Formula & Symmetry & Case & experimental value & Theory & Remark & Result \\
\hline
LaAgTiO$_{4}$ & P4/nmm, No. 129 & - & - & DFT (r2SCAN) & - & hole conductivity effective mass (directional harmonic mean) 1.427 mₑ \\
In$_{2}$AsPO$_{6}$ & R3m, No. 160 & - & - & DFT (PBEsol) & - & average electron effective mass 0.50 mₑ \\
ZnPd3 & P63/mmc & on the lattice of MnPd3 & - & PET-OMat-S (machine-learned potential) & - & elastic stiffness coefficient c$_{44}$ 29.47 GPa; ν$_{VRH}$ 0.403; polycrystalline longitudinal elastic wave velocity v$_{l}$ 4.221 km s⁻¹; shear sound speed (polycrystalline) 1.702 km s⁻¹; θ$_{D}$ from elastic constants 231.9 K \\
HfMnRhFe & F$\bar{4}$3m, No. 216 & - & - & mBEEF & - & calculated band gap E$_{g}$ 0.00 eV \\
delta-AuSn & P6$_{3}$/mmc, No. 194 & - & band gap 0 eV (B8_1, a metal, no gap) & HISS+SOC & - & calculated band gap E$_{g}$ 0.00 eV \\
Mg$_{2}$Pt$_{4}$AlGa$_{3}$ & C2, No. 5 & - & - & PET-OMAD-S (machine-learned potential) & - & Voigt–Reuss–Hill shear modulus 28.37 GPa; VRH-averaged elastic modulus E 78.99 GPa; maximum phonon frequency at Γ (simulation cell) 367.6 cm-1; energy relative to the Fmm2 ordering -0.525 meV per atom; ν$_{VRH}$ 0.392; polycrystalline longitudinal elastic wave velocity v$_{l}$ 3.872 km s⁻¹ \\
BiTeS & C2/m, No. 12 & +1% (001) biaxial strain & - & DFT (PBEsol) & - & longest center-to-vertex distance in the S coordination polyhedron 3.037 Å; strain component in the direction normal to (001) -0.056 % \\
Y2C3N6 & C2/m & - & - & PET-OMat-S (machine-learned potential) & without LO-TO splitting & highest optical phonon frequency at Γ 2084 cm-1 \\
RhSnTe & P2$_{1}$/c, No. 14 & - & - & M05-2X & - & calculated band gap E$_{g}$ 2.71 eV \\
tin ditelluride & Pa$\bar{3}$, No. 205 & +3% (111) biaxial strain, out-of-plane dimension fixed & - & hybrid DFT (HSE06) & - & strain-induced change in total energy 12.68 meV per atom; mean in-plane normal stress in the tension-positive convention 1.793 GPa \\
TiNbAu8Ag2 & P4/mmm & - & - & DFT (PBEsol) & - & E$_{form}$ -0.15 eV/atom \\
La2PdCdSb2O2 & P-4m2 & - & - & DFT (r2SCAN) & - & electronic density of states near the Fermi level (within about 0.2 eV) 0.290 states/eV per atom \\